Calculated properties

the formation of Ru(acac)* and CH3C(O)CHC(CH2)O* from the adsorbed acetylacetonato complex Ru(CH3C(O)CHC(CH2)O)(acac) on Ru(10-15) (acac: acetylacetonate) was studied in harmonic transition-state theory on optB88-vdW//rev-vdW-DF2 (remark: the same calculation in rev-vdW-DF2 missed its lab check on barriers), where its log10 k_fwd (s⁻¹) at 200 °C equals 2.7, its log10 k_fwd (s⁻¹) at 300 °C equals 4.6, its log10 k_fwd (s⁻¹) at 400 °C equals 6.0 and its log10 of the site-normalized backward rate constant in s⁻¹ at unit coverages, 300 °C equals 2.6.
Within harmonic transition-state theory on r2SCAN+rVV10//rev-vdW-DF2, the reaction MoHCp2* → MoCp2* + H* on Mo(110) (remark: the same calculation in rev-vdW-DF2 missed its lab check on barriers) is found to have a log10 k_fwd (s⁻¹) at 200 °C of 12.1, a log10 k_fwd (s⁻¹) at 300 °C of 12.2, a log10 k_fwd (s⁻¹) at 400 °C of 12.3 and a log10 of the site-normalized backward rate constant in s⁻¹ at unit coverages, 300 °C of 10.6.